Computed values

Q: What does DFT (r2SCAN) give for Zr2GaN in R3m?
A: The shear modulus is 96.7 GPa, the Young's modulus is 239 GPa, the Poisson ratio is 0.24, the density is 6.84 g/cm³, the hydrostatic bulk modulus is 152 GPa and the universal anisotropy index is 0.04.

Task: estimate the DFT (r2SCAN) result for As2 H1 Li1 Sr3 in Pnma, No. 62.
Answer: shear modulus 32.2 GPa, Young's modulus 76.9 GPa, Poisson ratio 0.19, density 4.11 g/cm³, hydrostatic bulk modulus 41.3 GPa and universal anisotropy index 0.09

Q: What does DFT (r2SCAN) give for Mn2 Pt9 W1 in P4/mmm, No. 123?
A: The shear modulus is 100 GPa, the Young's modulus is 264 GPa, the Poisson ratio is 0.32, the density is 18.8 g/cm³, the hydrostatic bulk modulus is 244 GPa and the universal anisotropy index is 0.33.

Q: What does DFT (r2SCAN) give for As7 Co12 Sc2 in P$\bar{6}$, No. 174?
A: The shear modulus is 77.2 GPa, the Young's modulus is 202 GPa, the Poisson ratio is 0.31, the density is 8.14 g/cm³, the hydrostatic bulk modulus is 173 GPa and the universal anisotropy index is 0.03.

Task: estimate the DFT (r2SCAN) result for La2 Mg4 Ni1 Pd1 in Amm2, No. 38.
Answer: shear modulus 21.9 GPa, Young's modulus 58.0 GPa, Poisson ratio 0.32, density 4.86 g/cm³, hydrostatic bulk modulus 54.8 GPa and universal anisotropy index 2.7

Task: estimate the DFT (r2SCAN) result for Rh4Si5 in P21/m.
Answer: shear modulus 102 GPa, Young's modulus 260 GPa, Poisson ratio 0.28, density 7.20 g/cm³, hydrostatic bulk modulus 197 GPa and universal anisotropy index 0.22
Experiment gives it a density of 7.32 g/cm³ (Rh4Si5 type).

Task: estimate the r2SCAN+U result for Mn2ZrO6 in C2/m.
Answer: shear modulus 97.9 GPa, Young's modulus 252 GPa, Poisson ratio 0.29, density 5.04 g/cm³, hydrostatic bulk modulus 195 GPa and universal anisotropy index 1.1

Q: What does DFT (r2SCAN) give for Ca3 Cu8 Sn4 in P6$_3$mc, No. 186?
A: The shear modulus is 35.7 GPa, the Young's modulus is 93.2 GPa, the Poisson ratio is 0.30, the density is 6.67 g/cm³, the hydrostatic bulk modulus is 79.0 GPa and the universal anisotropy index is 0.17.

Q: What does DFT (r2SCAN) give for SrAu2ZnSn in I-4m2?
A: The shear modulus is 19.0 GPa, the Young's modulus is 52.3 GPa, the Poisson ratio is 0.38, the density is 9.54 g/cm³, the hydrostatic bulk modulus is 70.7 GPa and the universal anisotropy index is 0.67.

Q: What does DFT (r2SCAN) give for L21 Ni$_2$TiGa?
A: The shear modulus is 56.2 GPa, the Young's modulus is 153 GPa, the Poisson ratio is 0.36, the density is 7.87 g/cm³, the hydrostatic bulk modulus is 185 GPa and the universal anisotropy index is 2.8.

Task: estimate the r2SCAN+rVV10 result for orthorhombic silicon diselenide in Ibam, No. 72.
Answer: shear modulus 6.7 GPa, Young's modulus 17.4 GPa, Poisson ratio 0.31, density 3.68 g/cm³, hydrostatic bulk modulus 11.8 GPa and universal anisotropy index 22
Measurements on it find a density of 3.65 g/cm³.

Q: What does DFT (r2SCAN) give for Cu2 Pt3 W1 in P4/mmm, No. 123?
A: The shear modulus is 95.5 GPa, the Young's modulus is 252 GPa, the Poisson ratio is 0.32, the density is 17.6 g/cm³, the hydrostatic bulk modulus is 235 GPa and the universal anisotropy index is 0.72.

Task: estimate the DFT (r2SCAN) result for ThZr2F12 in C2/m.
Answer: shear modulus 53.7 GPa, Young's modulus 138 GPa, Poisson ratio 0.29, density 5.18 g/cm³, hydrostatic bulk modulus 107 GPa and universal anisotropy index 0.34

Task: estimate the DFT (r2SCAN) result for Au1 Fe1 P1 Sr1 in P4/nmm, No. 129.
Answer: shear modulus 34.1 GPa, Young's modulus 88.0 GPa, Poisson ratio 0.29, density 7.52 g/cm³, hydrostatic bulk modulus 69.4 GPa and universal anisotropy index 0.84

Q: What does DFT (r2SCAN) give for NbW2Si6 in C222?
A: The shear modulus is 168 GPa, the Young's modulus is 401 GPa, the Poisson ratio is 0.19, the density is 8.47 g/cm³, the hydrostatic bulk modulus is 217 GPa and the universal anisotropy index is 0.03.

Q: What does r2SCAN+rVV10 give for Bi2 Ca1 S4 in Pnma, No. 62?
A: The shear modulus is 20.0 GPa, the Young's modulus is 53.3 GPa, the Poisson ratio is 0.33, the density is 5.54 g/cm³, the hydrostatic bulk modulus is 53.4 GPa and the universal anisotropy index is 1.3.

Q: What does DFT (r2SCAN) give for CsCoC4O4 in I-4?
A: The shear modulus is 4.5 GPa, the Young's modulus is 11.9 GPa, the Poisson ratio is 0.33, the density is 2.72 g/cm³, the hydrostatic bulk modulus is 11.4 GPa and the universal anisotropy index is 0.09.

Q: What does r2SCAN+rVV10 give for Sb1 Te3 Y4 in I4/mmm, No. 139?
A: The shear modulus is 32.4 GPa, the Young's modulus is 83.8 GPa, the Poisson ratio is 0.29, the density is 6.14 g/cm³, the hydrostatic bulk modulus is 67.4 GPa and the universal anisotropy index is 3.2.

Task: estimate the r2SCAN+rVV10 result for C$_{15}$H$_{14}$N$_2$O in P$\bar{1}$, No. 2.
Answer: shear modulus 5.5 GPa, Young's modulus 14.6 GPa, Poisson ratio 0.32, density 1.39 g/cm³, hydrostatic bulk modulus 12.8 GPa and universal anisotropy index 2.4

Q: What does DFT (r2SCAN) give for Mn1 S5 Sr2 Y1 in Cmc2$_1$, No. 36?
A: The shear modulus is 22.9 GPa, the Young's modulus is 59.2 GPa, the Poisson ratio is 0.30, the density is 3.70 g/cm³, the hydrostatic bulk modulus is 47.0 GPa and the universal anisotropy index is 0.91.

Task: estimate the DFT (r2SCAN) result for Ag4 Ge3 Mg1 Sr2 in P$\bar{4}$m2, No. 115.
Answer: shear modulus 25.2 GPa, Young's modulus 66.5 GPa, Poisson ratio 0.32, density 6.37 g/cm³, hydrostatic bulk modulus 61.7 GPa and universal anisotropy index 0.30

Q: What does r2SCAN+rVV10 give for Ba2Ag2SeS2 in C2/m?
A: The shear modulus is 19.3 GPa, the Young's modulus is 51.0 GPa, the Poisson ratio is 0.32, the density is 5.37 g/cm³, the hydrostatic bulk modulus is 46.9 GPa and the universal anisotropy index is 1.1.

Task: estimate the DFT (r2SCAN) result for Hf9 Se1 W4 in P6$_3$/mmc, No. 194.
Answer: shear modulus 63.9 GPa, Young's modulus 167 GPa, Poisson ratio 0.30, density 14.1 g/cm³, hydrostatic bulk modulus 140 GPa and universal anisotropy index 0.25

Q: What does r2SCAN+rVV10 give for Nb3 Se6 Sr1 in P6$_3$/mcm, No. 193?
A: The shear modulus is 34.7 GPa, the Young's modulus is 86.8 GPa, the Poisson ratio is 0.25, the density is 5.64 g/cm³, the hydrostatic bulk modulus is 56.2 GPa and the universal anisotropy index is 0.61.